Calculated properties

Task: estimate the DFT (PBEsol) result for Hf3Rh2CuGaAl2 in Amm2 (remark: without LO-TO splitting).
Answer: highest zone-center phonon frequency 308 cm⁻¹

Task: estimate the PET-OMat-S (machine-learned potential) result for Mg3La4Sc in P4/mmm (remark: without LO-TO splitting).
Answer: highest zone-center phonon frequency 195 cm⁻¹

Q: What does DFT (PBEsol) give for NbMoGe4 in C2/m (remark: without LO-TO splitting)?
A: The highest zone-center phonon frequency is 253 cm⁻¹.

Task: estimate the DFT (PBEsol) result for MgScHfFe in P4mm (remark: without LO-TO splitting).
Answer: highest zone-center phonon frequency 243 cm⁻¹

Q: What does DFT (PBEsol) give for BaPtPdAl2 in Cmme (remark: doubtful: it relaxed to a cell whose proportions differ from the given one's by over 8%; without LO-TO splitting)?
A: The highest zone-center phonon frequency is 281 cm⁻¹.

Task: estimate the MACE-MPA-0 (machine-learned potential) result for La2PtAl in R3m (remark: without LO-TO splitting).
Answer: highest zone-center phonon frequency 234 cm⁻¹

Task: estimate the MACE-MPA-0 (machine-learned potential) result for IrNi3CuAl5 in P4mm (remark: without LO-TO splitting).
Answer: highest zone-center phonon frequency 364 cm⁻¹

Q: What does PET-OMat-S (machine-learned potential) give for Zr4GaPN2 in P-6m2 (remark: without LO-TO splitting)?
A: The highest zone-center phonon frequency is 481 cm⁻¹.